Computed values

At the r2SCAN+rVV10 level, molybdenum difluoride dioxide (No. 63) (absolute temperature 600 K) shows a κ_lat (b axis) of 3.2 W m⁻¹ K⁻¹.

At the r2SCAN+U level, AlCo₂O₄ (No. 74) (absolute temperature 600 K) shows a κL,a of 18 W m⁻¹ K⁻¹, a κ_lat (b axis) of 18 W m⁻¹ K⁻¹ and a κph ∥ c of 17 W m⁻¹ K⁻¹.

According to r2SCAN meta-GGA, rhombohedral gallium fluoride (absolute temperature 300 K) has a κL,a of 10 W m⁻¹ K⁻¹, a κ_lat (b axis) of 10 W m⁻¹ K⁻¹ and a κph ∥ c of 15 W m⁻¹ K⁻¹.

According to r2SCAN meta-GGA, Ba3Te2O9 (R-3c) (at 300 K) has a κL,a of 0.86 W m⁻¹ K⁻¹, a κ_lat (b axis) of 0.86 W m⁻¹ K⁻¹ and a κph ∥ c of 1.3 W m⁻¹ K⁻¹.

According to r2SCAN+rVV10, Sr₆Se₅S (No. 12) (absolute temperature 300 K) has a κL,a of 9.5 W m⁻¹ K⁻¹, a κ_lat (b axis) of 8.6 W m⁻¹ K⁻¹ and a κph ∥ c of 9.5 W m⁻¹ K⁻¹.

According to r2SCAN meta-GGA, GaNbO4 (C2/m) (at 300 K) has a lattice thermal conductivity of 9.3 W m⁻¹ K⁻¹, a κ_lat without phonon-isotope scattering of 9.3 W m⁻¹ K⁻¹, a polycrystalline lattice thermal conductivity (100 nm grain size) of 5.4 W m⁻¹ K⁻¹, a lattice heat diffusivity of 3.7 mm²/s, a heat capacity at constant volume (Cv) of 2.48 MJ/(m³ K) and a heat-capacity-weighted relative anharmonic linewidth (% of phonon frequency) of 2.3.

At the r2SCAN meta-GGA level, PbBaGeO₄ (No. 19) (absolute temperature 600 K) shows a lattice thermal conductivity of 0.81 W m⁻¹ K⁻¹, a κ_lat without phonon-isotope scattering of 0.81 W m⁻¹ K⁻¹, a polycrystalline lattice thermal conductivity (100 nm grain size) of 0.73 W m⁻¹ K⁻¹, a lattice heat diffusivity of 0.36 mm²/s, a heat capacity at constant volume (Cv) of 2.23 MJ/(m³ K) and a heat-capacity-weighted relative anharmonic linewidth (% of phonon frequency) of 7.9.

At the r2SCAN+rVV10 level, Zn₂Ba₂Sb₂O (No. 194) (absolute temperature 300 K) shows a κL,a of 3.6 W m⁻¹ K⁻¹, a κ_lat (b axis) of 3.6 W m⁻¹ K⁻¹ and a κph ∥ c of 2.8 W m⁻¹ K⁻¹.

At the r2SCAN meta-GGA level, GaNiNd₃S₇ (No. 173) (absolute temperature 300 K) shows a lattice thermal conductivity of 1.7 W m⁻¹ K⁻¹, a κ_lat without phonon-isotope scattering of 1.7 W m⁻¹ K⁻¹, a polycrystalline lattice thermal conductivity (100 nm grain size) of 1.2 W m⁻¹ K⁻¹, a lattice heat diffusivity of 0.97 mm²/s, a heat capacity at constant volume (Cv) of 1.74 MJ/(m³ K) and a heat-capacity-weighted relative anharmonic linewidth (% of phonon frequency) of 2.1.

According to r2SCAN+rVV10, CdSnSbP (I212121) (at 600 K) has a κL,a of 2.3 W m⁻¹ K⁻¹, a κ_lat (b axis) of 2.8 W m⁻¹ K⁻¹ and a κph ∥ c of 2.2 W m⁻¹ K⁻¹.

According to r2SCAN+rVV10, MgBi₂Se₄ (No. 166) (absolute temperature 300 K) has a κL,a of 2.6 W m⁻¹ K⁻¹, a κ_lat (b axis) of 2.6 W m⁻¹ K⁻¹ and a κph ∥ c of 0.80 W m⁻¹ K⁻¹.

At the r2SCAN meta-GGA level, Lu₂BaO₄ (No. 62) (absolute temperature 300 K) shows a κL,a of 5.3 W m⁻¹ K⁻¹, a κ_lat (b axis) of 11 W m⁻¹ K⁻¹ and a κph ∥ c of 4.7 W m⁻¹ K⁻¹.

At the r2SCAN meta-GGA level, Bi₂PtRuZr₂ (No. 122) (absolute temperature 600 K) shows a lattice thermal conductivity of 4.1 W m⁻¹ K⁻¹, a κ_lat without phonon-isotope scattering of 4.1 W m⁻¹ K⁻¹, a polycrystalline lattice thermal conductivity (100 nm grain size) of 2.7 W m⁻¹ K⁻¹, a lattice heat diffusivity of 2.2 mm²/s, a heat capacity at constant volume (Cv) of 1.83 MJ/(m³ K) and a heat-capacity-weighted relative anharmonic linewidth (% of phonon frequency) of 1.2.

According to r2SCAN meta-GGA, iridium disulfide (No. 62) (absolute temperature 300 K) has a lattice thermal conductivity of 25 W m⁻¹ K⁻¹, a κ_lat without phonon-isotope scattering of 25 W m⁻¹ K⁻¹, a polycrystalline lattice thermal conductivity (100 nm grain size) of 12 W m⁻¹ K⁻¹, a lattice heat diffusivity of 12 mm²/s, a heat capacity at constant volume (Cv) of 2.10 MJ/(m³ K) and a heat-capacity-weighted relative anharmonic linewidth (% of phonon frequency) of 0.37.

At the r2SCAN meta-GGA level, Bi₂Sr₂O₂Se₃ (No. 12) (absolute temperature 300 K) shows a lattice thermal conductivity of 1.4 W m⁻¹ K⁻¹, a κ_lat without phonon-isotope scattering of 1.5 W m⁻¹ K⁻¹, a polycrystalline lattice thermal conductivity (100 nm grain size) of 1.2 W m⁻¹ K⁻¹, a lattice heat diffusivity of 0.93 mm²/s, a heat capacity at constant volume (Cv) of 1.55 MJ/(m³ K) and a heat-capacity-weighted relative anharmonic linewidth (% of phonon frequency) of 3.4.

According to r2SCAN meta-GGA, Ga₂CaAs₂ (No. 166) (absolute temperature 600 K) has a κL,a of 4.0 W m⁻¹ K⁻¹, a κ_lat (b axis) of 4.0 W m⁻¹ K⁻¹ and a κph ∥ c of 3.4 W m⁻¹ K⁻¹.

At the r2SCAN+U level, V₂SrF₆ (No. 162) (absolute temperature 300 K) shows a lattice thermal conductivity of 3.7 W m⁻¹ K⁻¹, a κ_lat without phonon-isotope scattering of 3.7 W m⁻¹ K⁻¹, a polycrystalline lattice thermal conductivity (100 nm grain size) of 2.9 W m⁻¹ K⁻¹, a lattice heat diffusivity of 1.6 mm²/s, a heat capacity at constant volume (Cv) of 2.41 MJ/(m³ K) and a heat-capacity-weighted relative anharmonic linewidth (% of phonon frequency) of 2.6.

According to r2SCAN meta-GGA, Sr₃GeO₅ (No. 130) (absolute temperature 600 K) has a lattice thermal conductivity of 1.4 W m⁻¹ K⁻¹, a κ_lat without phonon-isotope scattering of 1.4 W m⁻¹ K⁻¹, a polycrystalline lattice thermal conductivity (100 nm grain size) of 1.4 W m⁻¹ K⁻¹, a lattice heat diffusivity of 0.57 mm²/s, a heat capacity at constant volume (Cv) of 2.53 MJ/(m³ K) and a heat-capacity-weighted relative anharmonic linewidth (% of phonon frequency) of 7.9.

At the r2SCAN meta-GGA level, orthorhombic samarium fluoride (absolute temperature 300 K) shows a κL,a of 4.9 W m⁻¹ K⁻¹, a κ_lat (b axis) of 4.9 W m⁻¹ K⁻¹ and a κph ∥ c of 3.8 W m⁻¹ K⁻¹.

At the r2SCAN+U level, PdNiF₆ (No. 148) (absolute temperature 300 K) shows a lattice thermal conductivity of 13 W m⁻¹ K⁻¹, a κ_lat without phonon-isotope scattering of 13 W m⁻¹ K⁻¹, a polycrystalline lattice thermal conductivity (100 nm grain size) of 8.6 W m⁻¹ K⁻¹, a lattice heat diffusivity of 4.4 mm²/s, a heat capacity at constant volume (Cv) of 2.86 MJ/(m³ K) and a heat-capacity-weighted relative anharmonic linewidth (% of phonon frequency) of 1.9.

According to r2SCAN meta-GGA, IrMgBa₂O₆ (No. 225) (absolute temperature 300 K) has a lattice thermal conductivity of 8.2 W m⁻¹ K⁻¹, a κ_lat without phonon-isotope scattering of 8.2 W m⁻¹ K⁻¹, a polycrystalline lattice thermal conductivity (100 nm grain size) of 5.2 W m⁻¹ K⁻¹, a lattice heat diffusivity of 3.2 mm²/s, a heat capacity at constant volume (Cv) of 2.53 MJ/(m³ K) and a heat-capacity-weighted relative anharmonic linewidth (% of phonon frequency) of 1.5.

According to r2SCAN meta-GGA, Ni₂BaS₄ (No. 11) (absolute temperature 600 K) has a κL,a of 2.6 W m⁻¹ K⁻¹, a κ_lat (b axis) of 3.2 W m⁻¹ K⁻¹ and a κph ∥ c of 1.6 W m⁻¹ K⁻¹.

At the r2SCAN meta-GGA level, LaLi₃As₂ (No. 164) (absolute temperature 600 K) shows a lattice thermal conductivity of 1.6 W m⁻¹ K⁻¹, a κ_lat without phonon-isotope scattering of 1.6 W m⁻¹ K⁻¹, a polycrystalline lattice thermal conductivity (100 nm grain size) of 1.4 W m⁻¹ K⁻¹, a lattice heat diffusivity of 0.78 mm²/s, a heat capacity at constant volume (Cv) of 2.09 MJ/(m³ K) and a heat-capacity-weighted relative anharmonic linewidth (% of phonon frequency) of 7.8.

At the r2SCAN meta-GGA level, K2YF5 (Pnma) (at 300 K) shows a lattice thermal conductivity of 1.3 W m⁻¹ K⁻¹, a κ_lat without phonon-isotope scattering of 1.3 W m⁻¹ K⁻¹, a polycrystalline lattice thermal conductivity (100 nm grain size) of 1.2 W m⁻¹ K⁻¹, a lattice heat diffusivity of 0.56 mm²/s, a heat capacity at constant volume (Cv) of 2.34 MJ/(m³ K) and a heat-capacity-weighted relative anharmonic linewidth (% of phonon frequency) of 5.0.